formula  symmetry  system  theory  shortest N-Al interatomic distance [Å]
Al  #225  Ru_Al + N_i defect complex, cell with 108 lattice sites, defect–defect distance 3.45 Å, 2 bridging host atoms, N 4-fold coordinated to Al  r2SCAN meta-GGA  1.83